First-principles data

Task: estimate the r2SCAN+rVV10 result for LaYIn2Se4 (P2/m).
Answer: average QTAIM atomic volume of La 21.9 Å^3, average QTAIM atomic volume of Y 15.6 Å^3, average QTAIM atomic volume of In 29.6 Å^3 and average QTAIM atomic volume of Se 35.1 Å^3

Task: estimate the r2SCAN meta-GGA result for MgIr3 (Imm2).
Answer: average QTAIM atomic volume of Mg 4.8 Å^3 and average QTAIM atomic volume of Ir 17.6 Å^3

Q: What does r2SCAN meta-GGA give for Ta5VMn4 (P4/mmm)?
A: The average QTAIM atomic volume of Ta is 15.4 Å^3, the average QTAIM atomic volume of V is 12.2 Å^3 and the average QTAIM atomic volume of Mn is 13.9 Å^3.

Q: What does r2SCAN+rVV10 give for NpP2O6F2 (C2/m)?
A: The average QTAIM atomic volume of Np is 16.8 Å^3, the average QTAIM atomic volume of P is 2.8 Å^3, the average QTAIM atomic volume of O is 16.6 Å^3 and the average QTAIM atomic volume of F is 14.5 Å^3.

Task: estimate the r2SCAN meta-GGA result for lutetium oxyselenide (Lu2O2Se) (P-3m1).
Answer: average QTAIM atomic volume of Lu 12.6 Å^3, average QTAIM atomic volume of O 13.8 Å^3 and average QTAIM atomic volume of Se 28.2 Å^3

Task: estimate the r2SCAN meta-GGA result for Cu2HgMnS4 (I-42m).
Answer: average QTAIM atomic volume of Cu 13.2 Å^3, average QTAIM atomic volume of Hg 23.5 Å^3, average QTAIM atomic volume of Mn 12.5 Å^3 and average QTAIM atomic volume of S 24.0 Å^3

Task: estimate the r2SCAN meta-GGA result for NaLiTl2F8 (P2/m).
Answer: average QTAIM atomic volume of Na 7.7 Å^3, average QTAIM atomic volume of Li 3.5 Å^3, average QTAIM atomic volume of Tl 14.2 Å^3 and average QTAIM atomic volume of F 13.8 Å^3

Q: What does r2SCAN meta-GGA give for Y3Mg3IrCu2 (P-62m)?
A: The average QTAIM atomic volume of Y is 17.9 Å^3, the average QTAIM atomic volume of Mg is 7.8 Å^3, the average QTAIM atomic volume of Ir is 45.9 Å^3 and the average QTAIM atomic volume of Cu is 34.3 Å^3.

Q: What does r2SCAN meta-GGA give for Na2Zn(OH)4 (P21/c)?
A: The average QTAIM atomic volume of Na is 8.2 Å^3, the average QTAIM atomic volume of Zn is 11.2 Å^3, the average QTAIM atomic volume of O is 17.0 Å^3 and the average QTAIM atomic volume of H is 2.3 Å^3.

Q: What does r2SCAN+rVV10 give for C15H10ClFO (P-1)?
A: The average QTAIM atomic volume of C is 10.3 Å^3, the average QTAIM atomic volume of H is 6.0 Å^3, the average QTAIM atomic volume of O is 17.7 Å^3, the average QTAIM atomic volume of Cl is 30.5 Å^3 and the average QTAIM atomic volume of F is 16.5 Å^3.

Task: estimate the r2SCAN meta-GGA result for Sr2PdSi3 (P6/mmm).
Answer: average QTAIM atomic volume of Sr 19.1 Å^3, average QTAIM atomic volume of Pd 26.8 Å^3 and average QTAIM atomic volume of Si 24.5 Å^3

Task: estimate the r2SCAN+rVV10 result for KScGeSe3 (P21/m).
Answer: average QTAIM atomic volume of K 21.5 Å^3, average QTAIM atomic volume of Sc 10.7 Å^3, average QTAIM atomic volume of Ge 18.7 Å^3 and average QTAIM atomic volume of Se 35.4 Å^3